Computed values

## ScHf5N5 (C2/m, No. 12)
r2SCAN+rVV10 results
total magnetic moment per atom: 0.00 μB per atom

## Zr4AlGe7 (I-4m2)
r2SCAN meta-GGA results
total magnetic moment per atom: 0.00 μB per atom

## MgZn4O5 (Cmc2_1, No. 36)
r2SCAN meta-GGA results
total magnetic moment per atom: 0.00 μB per atom

## Fe4Pd5 (I4/mmm, No. 139)
r2SCAN meta-GGA results
total magnetic moment per atom: 1.60 μB per atom

## Sc5MgGa3 (P6_3/mcm, No. 193)
r2SCAN meta-GGA results
remark: the magnetic order is undecided
total magnetic moment per atom: 0.16 μB per atom

## AgPt8Sn7S8 (P1, No. 1)
r2SCAN meta-GGA results
total magnetic moment per atom: 0.00 μB per atom

## FeMo7S16 (P-6m2, No. 187)
r2SCAN+rVV10 results
remark: the magnetic order is undecided
total magnetic moment per atom: 0.08 μB per atom

## LaRuGeH (P4/nmm, No. 129)
r2SCAN meta-GGA results
total magnetic moment per atom: 0.00 μB per atom

## Ti5O2 (C2/c)
r2SCAN meta-GGA results
total magnetic moment per atom: 0.00 μB per atom

## Sc12ZrAl3 (P-6m2, No. 187)
r2SCAN meta-GGA results
remark: the magnetic order is undecided
total magnetic moment per atom: 0.00 μB per atom

## FeB-type titanium monosilicide
DFT-LDA results
total magnetic moment per atom: 0.00 μB per atom

## Lu6CuIn5O18 (Cm, No. 8)
r2SCANh results
total magnetic moment per atom: 0.00 μB per atom